Simulation summary

compound & symmetry & theory & result \\
\hline
K4N2Br3 & C2/c & r2SCAN+rVV10 & mean K Bader volume 21.9 Å³; mean N Bader volume 18.9 Å³; mean Br Bader volume 46.5 Å³ \\
C5Y4 & No. 55 & r²SCAN & mean Y Bader volume 15.4 Å³; mean C Bader volume 16.6 Å³ \\